Calculated properties

Pt$_{2}$GeSi [No. 31]
functional: GGA-PBEsol
cell volume per atom: 15.5 Å^3/atom

CuNiCo [No. 156]
functional: MACE-MPA-0 (machine-learned potential)
remark: without LO-TO splitting
highest-frequency Γ mode without LO–TO splitting: 245 cm-1